compound & symmetry & system & method & result \\
\hline
PdS$_6$Ta$_2$ & C2/m & Si incorporated on the S sublattice (site 3 of 3), 1 in every 18 substituted & HSEsol & density of states within about 0.4 eV of the Fermi level 0.179 states/eV per atom \\
Pb5Se2Te3 & I4/mmm & (100) surface, 4.5 Å film & HSE12 & electron affinity 3.21 eV \\
La2FeZnO6 & R-3 & - & r2SCAN+rVV10 & density of states within about 0.4 eV of the Fermi level 0.149 states/eV per atom; spin polarisation near the Fermi level 95.20 %; largest spin moment on one atom 3.432 μB \\
LaPt6Sb & P4/mmm & - & DFT (PBEsol) & computed band gap 0.00 eV \\